Calculated properties

amorphous Si63Y25Al12 oxide; r2SCAN+rVV10 (remark: a learned potential made the glass); high-frequency dielectric constant ε∞ 2.64; ε_static 7.57